HISS predicts that Rh at an interstitial site in m-hafnium oxide (overall spin moment 0 μB when the defect charge is +1, 1 μB when it is 0) (remark: one charge is never the lowest (negative U); a lower electronic state was found; the host also self-traps holes; from an extrapolated curve; such barriers missed their lab check, and real ones can be far lower) has a classical hole capture barrier at charge 0 from the configuration coordinate diagram of 2.32 eV.